Q: What does DFT (LDA) give for a two-dimensional crystal of monoclinic AsSeCl (P21/m, monoclinic) (layer number N = 1)?
A: The E_vac − E_VBM is 6.0 eV.

Task: estimate the hybrid DFT (HSE06) result for monoclinic Y3Ir7B2 (C2/m, monoclinic).
Answer: DOS near EF (about ±0.4 eV) 0.584 states/eV per atom

Task: estimate the GAM result for the Ge_Si defect in orthorhombic La2AlSi (Pmc21, orthorhombic) (1 of 8 replaced) (remark: doubtful: it includes the strain energy of another functional's geometry).
Answer: energy of substitution -0.3 eV

Q: What does DFT (r2SCAN) give for monoclinic Sc3Al3N2O6 (C2/m, monoclinic)?
A: The a-axis lattice constant is 10.25 Å, the b-axis lattice constant is 5.929 Å and the lattice parameter c is 6.010 Å.

Task: estimate the TM result for the (110) surface plane of tetragonal Cd2OTe (I-42d, tetragonal) (8.2 Å slab).
Answer: calculated bandgap energy 0.7 eV

Task: estimate the DFT (r2SCAN) result for the (10-10) surface plane of Mg2Lu Laves phase (15.4 Å slab).
Answer: mean distance to the closest neighbouring atom 3.076 Å, extent of the slab's atomic coordinates along the surface normal 14.15 Å and minimum distance between any two atoms 2.848 Å

Q: What does DFT-PBEsol give for tetragonal Ti3Au4Al (I4/mmm, tetragonal)?
A: The bulk modulus is 154 GPa.

Q: What does rev-vdW-DF2 give for a sheet of InSeF (C2/m) (1 layer)?
A: The ΔHf is -1.4 eV per atom.

Q: What does DFT (r2SCAN) give for the Va_Pd^0 defect in tetragonal RhPdCu6 (P4/mmm, tetragonal) (calculated in a cell of 32 atoms)?
A: The avg. 1NN radial relaxation around the defect (+ outward, − inward) is -0.055 Å and the maximum host-atom displacement is 0.062 Å.

Task: estimate the DFT-PBEsol result for monoclinic Sn2Te5 (C2/m, monoclinic).
Answer: volume 33 Å³ per atom

Q: What does DFT (r2SCAN) give for the Pd_Cu defect in cubic MgYCu2 (Fm-3m, cubic) (Pd doping level: 12.5%)?
A: The a-axis lattice constant is 6.634 Å, the ⟨dNN⟩ (dopant site, 8-fold coordination) is 2.883 Å and the ΔV_atom/V_atom is 0.762 %.

Task: estimate the r2SCAN+D3(BJ)-ATM result for Zr3Ti2Pt3 (P63/mcm).
Answer: DOS near EF (about ±0.4 eV) 0.880 states/eV per atom

Task: estimate the hybrid DFT (HSE06) result for GaAl5As4Sb2 (P3m1).
Answer: calculated largest gap near EF 0.616 eV and calculated energy separation between the highest filled and lowest empty states 0.616 eV

Q: What does optB88-vdW give for the Va_In^0 defect (9-fold site) in trigonal Sr2In (P31m, trigonal) (27-atom supercell, Sr-rich conditions) (remark: doubtful: it includes the strain energy of another functional's geometry)?
A: The E_f is 0.3 eV.

Q: What does DFT (LDA) give for cubic CaYRhPd (F-43m, cubic)?
A: The DOS near EF (about ±0.4 eV) is 0.464 states/eV per atom.

Task: estimate the r2SCAN+D4 result for a two-dimensional crystal of triclinic MgBi2F12 (P-1, triclinic) (2-layer stack).
Answer: calculated bandgap energy 3.5 eV

Task: estimate the DFT (r2SCAN) result for orthorhombic In3P2As (Pmn21, orthorhombic).
Answer: directionally averaged hole effective mass (harmonic mean) 0.128 mₑ

Q: What does DFT (r2SCAN) give for substitutional vanadium on the Sn site in orthorhombic Sr2SnO4 (Cmce, orthorhombic) (1 of 4 replaced)?
A: The total spin magnetic moment of the cell is 1 μB and the largest atomic spin magnetic moment is 0.851 μB.

Q: What does AM05 give for In substituting for Sn in Y3SnC (Pm-3m) (1 in 8) (remark: doubtful: it includes the strain energy of another functional's geometry)?
A: The energy of substitution is 0.5 eV.

Q: What does DFT-PBEsol give for the Hf_Bi defect in cubic Bi4Si3O12 (I-43d, cubic) (1 of 8 replaced)?
A: The energy of substitution is -3.2 eV.

Q: What does DFT (r2SCAN) give for a (010) film of Pb3Sn2Se5 (about 9 Å thick ({100} on the underlying cubic axes))?
A: The conduction band minimum below the vacuum level is 3.6 eV.

Q: What does vdW-DF-cx give for the (100) surface plane of orthorhombic Pd6CuZn2 (Fmmm, orthorhombic) (4.0 Å slab)?
A: The work function Φ is 5.0 eV.

Task: estimate the DFT (r2SCAN) result for the Mg_Zn defect in LiNbO3-type ZnSnO3 (1 of 8 replaced).
Answer: a-axis lattice constant 5.266 Å, lattice parameter c 14.03 Å, ⟨dNN⟩ (dopant site, 3-fold coordination) 2.025 Å and ΔV_atom/V_atom -0.120 %

Q: What does DFT (r2SCAN) give for the Pt_Ge^0 defect (site 2 of 3) in tetragonal Sr2Pt3InGe4 (P-4m2, tetragonal) (calculated in a cell of 30 atoms)?
A: The avg. 1NN radial relaxation around the defect (+ outward, − inward) is 0.115 Å and the maximum host-atom displacement is 0.119 Å.